First-principles data

Q: What does DFT-r2SCAN give for interstitial H near the interface of nitrided SiO2 on the polar faces of 4H-SiC (3.5 Å into the amorphous SiO2 from interface 1, the Si face, (0001), of 4H-SiC against nitrided SiO2, bonded to 1 C at charge +1, bonded to 1 Si at charge -1) (remark: one site in one model; its depth differs with its charge; the same calculation in HSE06 missed its lab check)?
A: The trap energy E$_{T}$ − E$_{V}$ for the +1/-1 transition, with E$_{V}$ of 4H-SiC is 2.43 eV.